Calculated properties

## GaNiV4C2 (P-6m2)
TM results
density of states within about 0.4 eV of the Fermi level: 0.610 states/eV per atom

## AgAuSn (F-43m), neutral Au-on-Sn antisite, 24-atom cell
r2SCAN+SOC results
density of states within about 0.4 eV of the Fermi level: 0.370 states/eV per atom